isolated slab with 8 metal-atom layers built from bulk ferroelectric Pca21 ZrO2 in the (011) orientation, polar along c, F⁻ addition (positive face) paired with O-to-F exchange (negative face), 2 of each per cell, in-plane area 38 Å² by r2SCAN+rVV10 (remark: not checked against measurements; it may have no barrier to the lower form; only metastable) -> layer-averaged bond length for cation layer 7 (layer 1 at the positive polar face) 2.136 angstrom, layer-averaged bond length for cation layer 8 (layer 1 at the positive polar face) 2.052 angstrom
isolated slab with 8 metal-atom layers built from bulk ferroelectric Pca21 HfO2 in the (011) orientation, polar along c, F⁻ addition (positive face) paired with O-to-F exchange (negative face), 1 of each per cell, in-plane area 37 Å² by r2SCAN+rVV10 (remark: not checked against measurements) -> layer-averaged bond length for cation layer 7 (layer 1 at the positive polar face) 2.133 angstrom, layer-averaged bond length for cation layer 8 (layer 1 at the positive polar face) 2.073 angstrom
a free-standing (010) film of 8 cation layers cut from non-polar orthorhombic (Pbcn) Hf0.5Zr0.5O2, indexed on a 4.9 × 5.7 × 5.2 Å cell, Hf and Zr in alternate planes, bare by r2SCAN+rVV10 (remark: not checked against measurements) -> mean cation–anion bond length in cation layer 7 (numbered from the higher-vacuum-level side) 2.087 angstrom, mean cation–anion bond length in cation layer 8 (numbered from the higher-vacuum-level side) 2.044 angstrom